Simulation summary

CoTiTa3O10 (P42nm); r²SCAN; net spin moment: 0.00 μB/atom
Mg6Pd (Cmcm); r²SCAN; net spin moment: 0.00 μB/atom
K₄Li₂Ba₃Mg₃H₁₈ (P-3m1, No. 164); r²SCAN; density: 2.51 g cm⁻³; energy above the lowest-energy combination of other phases: 56 meV per atom; cohesive energy: 2.42 eV atom⁻¹
Ag₈Ru₈O₂₇ (C222, No. 21), compare: elements; LDA; V0 (LDA): 11.32 Å^3/atom; LDA-calculated formation enthalpy ΔHf at 0 K: -0.887 eV atom⁻¹; largest atomic magnetic moment in the local density approximation: 0.00 μ_B
Cs₂TlBr₅ (Pnma, No. 62); r2SCAN+rVV10; density: 4.83 g cm⁻³; energy above the lowest-energy combination of other phases: 5 meV per atom; cohesive energy: 2.80 eV atom⁻¹
YAgSe₂ (P-42₁m, No. 113); derived from HSE06, and from the study of doping limits (r2SCAN, against HSE06's band edges); width of the Fermi-level window between the doping limits: 1.13 eV
spinel HgAl₂S₄, elements: metals; r²SCAN; lowest antisite pair formation energy: 0.97 eV
SrYPd₆B (F-43m, No. 216); r²SCAN; K0: 130 GPa
LuScO₃ (P-1, No. 2); r²SCAN; K0: 171 GPa
RbBaZrNbO₆ (P4/nmm, No. 129); a fit to the RPA's screening (on r2SCAN's bands); range-separation parameter μ: 1.40 Å⁻¹
YMnTi2O6 (P42/nmc), neutral O vacancy, O-rich; r²SCAN; formation enthalpy: 5.99 eV
BaThO₃ (Pnma, No. 62), O vacancy; the study of a defect in DD-RSH-CAM (with r2SCAN's lattice and size correction); EC − ED of the anion vacancy (DD-RSH-CAM): 1.91 eV; defect acceptor ionization energy EA − EV from DD-RSH-CAM: 6.08 eV; DD-RSH-CAM depth of the defect's deepest level from the nearer band edge: 3.23 eV